Calculated properties

monoclinic Cs8S2TeSe (C2/m) by DFT-LDA (remark: doubtful: it includes the strain energy of another functional's geometry) → ΔHf -1.1 eV atom⁻¹
Ti3TaC2N2 (R-3m) by GGA-PBEsol → ΔHf -1.4 eV atom⁻¹
monoclinic Pt5S4 (P21/c) by PET-MAD-S 1.6 (machine-learned potential) → ΔHf -0.4 eV atom⁻¹
hexagonal Zn3Au2PdZr3 (P-62m) by r2SCAN meta-GGA (remark: doubtful: it includes the strain energy of another functional's geometry) → ΔHf -0.5 eV atom⁻¹
tetragonal InRu4Hf5 (P4/mmm) by SCAN+rVV10 (remark: doubtful: it includes the strain energy of another functional's geometry) → ΔHf -0.8 eV atom⁻¹
tetragonal InNb8 (I4/mmm) by PET-OMAD-S (machine-learned potential) → ΔHf 0.0 eV atom⁻¹
FeAl3Si2 (Pbcn) by BLYP (remark: doubtful: it includes the strain energy of another functional's geometry) → ΔHf -0.1 eV atom⁻¹
orthorhombic Pt2MoSi2Ge (Pmc21) by HSE06 hybrid DFT (remark: doubtful: it includes the strain energy of another functional's geometry) → ΔHf -0.7 eV atom⁻¹